First-principles data

[HSE06-D3(BJ)//r2SCAN+rVV10 with a ωB97M-V cluster correction] α-cristobalite SiO2(101) at 4.9 NH2/nm², etch step (*O)3SiF + HF(g) → (*O)2SiF2 + *OH (HF breaking the Si-O back bond), A_cell = 1.63 nm² (remark: r2SCAN+rVV10 missed its lab check on barriers; the surface is metastable, as it has a lower form): E_act (adsorbed reactants → TS) = 1.53 eV, barrier height relative to the separated reactants = 0.90 eV, reverse barrier height = 0.72 eV
[RPBE//r2SCAN+rVV10] (0001)-oriented beta-Si3N4 with surface concentrations of 6.0 NH2/nm2 and 6.0 NH/nm2, reaction N-GaEt2* + N2H4 → N-GaEt(NHNH2)* + C2H6 (co-reactant's ligand exchange; following N-H* + GaEt3 → N-GaEt2* + C2H6; the grafted Ga is bonded to one N and one NH2 of the surface), A_cell = 1.50 nm² (remark: r2SCAN+rVV10 missed its lab check on barriers): E_act (adsorbed reactants → TS) = 1.62 eV, E_TS relative to the separated reactants = 1.54 eV, E_b,rev from an intermediate state = 2.21 eV
[HSE06-D3(BJ)//r2SCAN+rVV10] Ge(100)-(2×1), with one H on each dimer atom, etch step (*Ge)2(*GeH)GeF + HF(g) + NH3(g) → (*Ge)2GeF2 + *GeH2 + NH3(g) (HF breaking the Ge-Ge dimer bond, with NH3 as the proton's relay), 1.28 nm² cell (remark: r2SCAN+rVV10 missed its lab check on barriers): E_act (adsorbed reactants → TS) = 0.90 eV, overall reaction barrier, taken as the greatest climb from any state to a later one on the energy profile including desorption = 0.90 eV
[rev-vdW-DF2//r2SCAN+rVV10] bare silicon (100) surface with p(2×2) buckled dimers, reaction Zr(NEtMe)4 → Zr(NEtMe)3* + NEtMe* (dissociative adsorption), A_cell = 1.18 nm² (remark: r2SCAN+rVV10 missed its lab check on barriers; a higher saddle may lie on the way; crowded by its periodic images; the saddle covers only a later part of the step): E_act (adsorbed reactants → TS) = 1.27 eV, E_TS relative to the separated reactants = -2.67 eV
[RPBE//r2SCAN+rVV10] otherwise adsorbate-free InAs(110) surface, reaction H* + H* → H2(g) (recombinative desorption) at two top atoms that face each other across a trough (In-H and As-H), in-plane supercell area 1.57 nm² (remark: r2SCAN+rVV10 missed its lab check on barriers): E_act = 0.52 eV, reverse activation energy from the adsorbed products = 1.14 eV